Task: estimate the HISS result for a nanosheet of Cl2F2La2Se (#166) (2-layer).
Answer: electron effective mass 0.48 electron masses

Task: estimate the PBEsol result for CuAg3Zn2Si2S8 (C2).
Answer: electron effective mass 0.19 electron masses

Task: estimate the r2SCAN-L result for AgBO2 (#15).
Answer: electron effective mass 0.66 electron masses

Q: What does MS1 give for Hf2PdS6 (#2) (remark: doubtful)?
A: The electron effective mass is 0.39 electron masses.

Task: estimate the r2SCAN result for InS2Sc (#194).
Answer: electron effective mass 0.41 electron masses

Task: estimate the PBEsol result for Hg4Mg8S7Se4Te (#156).
Answer: electron effective mass 0.10 electron masses

Q: What does HSE06+D3 give for a sheet of Zr2Sn2S7Se (Pm) (1 layer)?
A: The electron effective mass is 0.33 electron masses.

Task: estimate the PBEsol result for MgHgS2 (Cm).
Answer: electron effective mass 0.16 electron masses

Task: estimate the HSE06+D3 result for MgPSe3 (#148) (remark: doubtful: two programs disagree under rVV10).
Answer: electron effective mass 0.60 electron masses

Q: What does r2SCAN+D3(BJ) give for PbTe2Zn (#160)?
A: The electron effective mass is 0.34 electron masses.

Q: What does r2SCAN give for Ag2CaF8Ge (#65)?
A: The electron effective mass is 0.57 electron masses.

Q: What does PBEsol give for Cr2Ag2SbS6 (C2/m)?
A: The electron effective mass is 0.40 electron masses.

Q: What does r2SCAN give for La2O6ScY (#14)?
A: The electron effective mass is 1.61 electron masses.

Task: estimate the PBEsol result for ordered Cs0.5Rb1.5NaAs (#156) (remark: doubtful: the gap is so narrow that the bands may be inverted).
Answer: electron effective mass 0.10 electron masses

Task: estimate the mTASK result for AgAlCdHgTe4 (#82).
Answer: electron effective mass 0.14 electron masses

Task: estimate the vdW-DF2 result for ordered Ag2Zn0.5Cd0.5SiS2Se2 (#1).
Answer: electron effective mass 0.15 electron masses

Task: estimate the rVV10 result for a nanosheet of OSn (#29) (2-layer) (remark: doubtful).
Answer: electron effective mass 0.65 electron masses

Task: estimate the r2SCAN result for ordered Sn0.25Si0.75O2 (#156).
Answer: electron effective mass 0.79 electron masses

Task: estimate the LAK result for ordered Al1.5Ga2.5C3 (#6).
Answer: electron effective mass 0.26 electron masses

Q: What does r2SCAN give for Hf3O12Y4 (#2) (remark: doubtful)?
A: The electron effective mass is 1.48 electron masses.

Task: estimate the HISS result for CdGe2O6Sn (#15).
Answer: electron effective mass 0.88 electron masses

Task: estimate the PBEsol result for Cs2SnTe4Zn2 (#12) (remark: doubtful).
Answer: electron effective mass 0.36 electron masses

Task: estimate the v2-sregTM result for AcLaS4 (#8).
Answer: electron effective mass 0.62 electron masses

Task: estimate the PBEsol result for CaMgP4Si2 (#82) (remark: doubtful).
Answer: electron effective mass 0.29 electron masses

Task: estimate the r2SCAN+D3(BJ) result for a sheet of WMoS3Te (Pm) (2 layers) (remark: doubtful).
Answer: electron effective mass 0.62 electron masses

Q: What does PBEsol give for YAlO3 (Pnma)?
A: The electron effective mass is 1.49 electron masses.

Q: What does PBEsol give for ordered BaTe0.25Se0.75 (#229)?
A: The electron effective mass is 0.27 electron masses.

Q: What does PBEsol+D3 give for a nanosheet of InSbSe (#6) (2-layer)?
A: The electron effective mass is 0.23 electron masses.

Q: What does PBEsol give for RbTlAu2I4 (I222) (remark: doubtful)?
A: The electron effective mass is 0.78 electron masses.

Q: What does HSE06 give for ordered Mg0.5Zn1.5GaPN4 (#1)?
A: The electron effective mass is 0.32 electron masses.

Q: What does HSE06+D3 give for C6FeN6Sn2 (#147)?
A: The electron effective mass is 1.71 electron masses.

Q: What does MS-B86bl give for CsRbAuP (Ama2)?
A: The electron effective mass is 0.48 electron masses.